First-principles data

formula	symmetry	functional	result
In3K2Cl8	C2/m	r²SCAN+rVV10	average partial charge on potassium by Bader partitioning 0.87 e; average partial charge on indium by Bader partitioning 1.24 e; average partial charge on chlorine by Bader partitioning -0.68 e
KGdMo2O8	P-1	r²SCAN shifted to the HSE06 gap	energy at which direct absorption first reaches 1 per micrometre 4.99 eV; calculated offset of the absorption onset above the band gap 0.07 eV; energy at which direct absorption first reaches 10 per micrometre 5.17 eV; absorption coefficient at 589 nm from direct transitions 0.00 per μm; ideal solar cell efficiency for a 0.5 μm thick absorber with direct absorption only 0.0 %